Formula  Symmetry  System  Method  Remark  Result
Y6Ga2Al  P-62m  (10-10) surface, 13.5 Å film  BEEF-vdW  -  work function φ 3.01 eV
Ti9ZnIn2  P4/mmm  neutral Ti vacancy (site 4 of 4), 24-atom cell, from the pure elements  r²SCAN+SOC  doubtful: it includes the strain energy of another functional's geometry  E_form 2.09 eV